According to r2SCAN + SOC, holes in MgSr2Ge2O7 in P-42_1m, #113 (remark: The holes are so heavy that they may hop rather than move in bands, which the calculation assumes) has a highest power factor normalised by the relaxation time at 300 K of 15 ×10¹⁰ W/(m K² s), a highest power factor normalised by the relaxation time at 600 K of 16 ×10¹⁰ W/(m K² s) and a highest power factor normalised by the relaxation time at 900 K of 14 ×10¹⁰ W/(m K² s).
At the r²SCAN level, Hf2VFe5B2 in P4/mbm shows a universal elastic anisotropy index of 0.05.
According to r2SCAN + SOC, Li2ZnSnSe4 in Pc has a conductivity-to-relaxation-time ratio (undoped, most conductive direction, 900 K) of 2.9e-05 ×10¹⁸ per Ω m s, a σ2/τ (undoped, 900 K) of 2.3e-05 ×10¹⁸ per Ω m s and a σ3/τ (undoped, 900 K) of 1.6e-05 ×10¹⁸ per Ω m s.
At the r²SCAN level, the 193Ir Mössbauer spectrum of IrPd2In4 in I4/mmm shows a nuclear quadrupole splitting of Ir of 0.16 mm/s, an iridium electric field gradient (Vzz) of 1.01 ×10²¹ V/m² and an EFG asymmetry (Ir) of 0.00.